DFT results

Within revPBE, monoclinic NbTaY6O14 (space group No. 12) (remark: doubtful: it includes the strain energy of another functional's geometry) is found to have an energy of mixing ΔE_mix (reference states: Y3TaO7 and Y3NbO7, both in space group Cmcm) of -0.026 meV atom⁻¹.